Simulation summary

| Compound | Case | Theory | Hirshfeld charge Q_Hirsh (reacting H, TS) [e] | Vacuum-referenced highest occupied level of the reacted slab once any volatile product has desorbed [eV] | Slab LUMO energy relative to vacuum after the reaction step (any gaseous product removed) [eV] | μ_after − μ_before for the surface in this step (per cell, outward component, without any gaseous product) [e Å] |
|---|---|---|---|---|---|---|
| (101) face of α-cristobalite (SiO2) bearing 4.9 single silanols (≡Si–OH) per square nanometre | reaction O-H* + Si2Cl6 → O-SiCl3* + SiHCl3 (first ligand exchange; SiCl3 = trichlorosilyl), 1.63 nm² supercell | r2SCAN+rVV10 | 0.12 | -7.98 | -1.47 | 0.16 |